Computed values

We ran r2SCAN meta-GGA on trigonal PdCoSb2 (#164) and found that its magnetization M is 0.00 μ_B/atom.

When Cu4(PO4)3 (C2/c) is calculated with r2SCAN meta-GGA, the magnetization M is 0.16 μ_B/atom.

We ran r2SCAN meta-GGA on trigonal Ir2PbO6 (#162) and found that its magnetization M is 0.22 μ_B/atom.

We ran r2SCAN meta-GGA on orthorhombic InZn2Sc2 (#65) and found that its magnetization M is 0.00 μ_B/atom.

We ran r2SCAN meta-GGA on monoclinic NbAm2ScO6 (#14) and found that its magnetization M is 0.00 μ_B/atom.

We ran r2SCAN meta-GGA on monoclinic MnCd2S3 (#8) and found that its magnetization M is 0.00 μ_B/atom.

When monoclinic Cu3Mn4Y2C3 (#15) is calculated with r2SCAN meta-GGA, the magnetization M is 0.00 μ_B/atom.

We ran r2SCAN meta-GGA on tetragonal Pd9TaZr2 (#123) and found that its magnetization M is 0.06 μ_B/atom.

We ran r2SCAN+rVV10 on Cs2PaI2Br4 (C2/m) and found that its magnetization M is 0.11 μ_B/atom.

When VCo3 (Pm-3m) is calculated with r2SCAN meta-GGA, the magnetization M is 0.46 μ_B/atom.

When K3BiPu2O9 (C2) is calculated with r2SCAN+U, the magnetization M is 0.00 μ_B/atom.

When trigonal Rb3CeB2O6 (#164) is calculated with r2SCAN+U, the magnetization M is 0.08 μ_B/atom.

When rhombohedral PaSc3Na4Se8 (#166) is calculated with r2SCAN meta-GGA, the magnetization M is 0.00 μ_B/atom.

We ran r2SCAN+rVV10 on monoclinic Pu2AcCs3Te6 (#12) and found that its magnetization M is 0.00 μ_B/atom.

We ran r2SCAN+U on MnFeSi2O6 (C2/c) and found that its magnetization M is 0.00 μ_B/atom.

When monoclinic VBa2Se4 (#11) is calculated with r2SCAN+rVV10, the magnetization M is 0.14 μ_B/atom.

We ran r2SCAN meta-GGA on Mg3HfAu4 (P4/mmm) and found that its magnetization M is 0.00 μ_B/atom.

When Ni6Pt12Cu (R-3) is calculated with r2SCAN meta-GGA, the magnetization M is 0.46 μ_B/atom.

When YNiRhSn (F-43m) is calculated with r2SCAN meta-GGA, the magnetization M is 0.00 μ_B/atom.

When V8Mn2Fe (C2/m) is calculated with r2SCAN meta-GGA, the magnetization M is 0.03 μ_B/atom.

When tetragonal Fe2Ta3 (#123) is calculated with r2SCAN meta-GGA, the magnetization M is 0.39 μ_B/atom.

We ran r2SCAN+U on Ca3Mn2Ir2O12 (P1) and found that its magnetization M is 0.11 μ_B/atom.

We ran r2SCAN meta-GGA on tetragonal Am2ZnRaS5 (#140) and found that its magnetization M is 1.33 μ_B/atom.

When Cs2TlPu3O12 (C2/m) is calculated with r2SCAN meta-GGA, the magnetization M is 0.28 μ_B/atom.